Formula  Space group  Case  Method  Remark  Substitution energy [eV]
BeCdSi<sub>2</sub>As<sub>4</sub>  I-4  gold-on-cadmium substitution (Au<sub>Cd</sub>), 1 in 4  HSE06  doubtful: it includes the strain energy of another functional's geometry  1.05